Computed values

| crystal | symmetry | system | theory | remark | result |
|---|---|---|---|---|---|
| SbTe4 | P4/mcc | - | TPSS | doubtful | density of states N(E) averaged over approximately EF ± 0.2 eV 0.323 states/eV per atom |
| SrNbAsS6 | P312 | - | r2SCAN meta-GGA | doubtful | density of states N(E) averaged over approximately EF ± 0.2 eV 0.175 states/eV per atom |
| PbSi5 | P3m1 | -2.4% uniaxial strain along [0001] | DFT (PBEsol) | - | density of states N(E) averaged over approximately EF ± 0.2 eV 0.145 states/eV per atom; strain-induced change in total energy 5.613 meV per atom; uniaxial stress (+ tensile, − compressive) -3.312 GPa |
| WSnO4 | P4/mmm | +2.4% biaxial strain in the (110) plane, other dimensions held | DFT (PBE) | - | density of states N(E) averaged over approximately EF ± 0.2 eV 0.641 states/eV per atom; ⟨σ∥⟩ (tension positive) 11.61 GPa |
| TaPbGe2 | P-4m2 | - | rSCAN | - | density of states N(E) averaged over approximately EF ± 0.2 eV 0.590 states/eV per atom; Fermi-surface average of vF 4.902 10⁵ m/s |
| CuGeO2 | P4/nmm | - | rev-vdW-DF2 | - | density of states N(E) averaged over approximately EF ± 0.2 eV 0.272 states/eV per atom |
| HfTiN2 | P4/nmm | - | DFT (PBE) | - | density of states N(E) averaged over approximately EF ± 0.2 eV 0.398 states/eV per atom; GH 160.3 GPa; isotropic Young's modulus in the Voigt–Reuss–Hill (VRH) scheme 396.7 GPa; C11 472.8 GPa; C12 205.4 GPa; C13 104.5 GPa |
| Ga2Al2N3As | Cm | -0.75% uniaxial strain along [001] | r2SCAN meta-GGA | - | density of states N(E) averaged over approximately EF ± 0.2 eV 0.040 states/eV per atom |